* cesium tin selenide Cs2Sn2Se5 (C2/c): r2SCAN meta-GGA high-frequency dielectric constant ε∞ (r2SCAN) 6.18